Computed values

- Pd2ZnIn in Fm-3m, (110) surface, 8.9 Å film: hybrid DFT (HSE06) DOS near E$_{F}$ (about ±0.2 eV) 0.351 states/eV per atom
- tetragonal MoPtNi$_{2}$ in I4/mmm, neutral nickel monovacancy, 32-atom simulation cell, with respect to the elemental phases: DFT (PBEsol) ΔE$_{f}$ 1.9 eV